{"formula": "GaAlAg2STe3", "sg": "P1, no. 1", "xc": "WC", "remark": "doubtful: it includes the strain energy of another functional's geometry", "alloy formation enthalpy from the C2 parent compounds Ag2Ga2STe3 and Ag2Al2STe3 [meV per atom]": 0.382}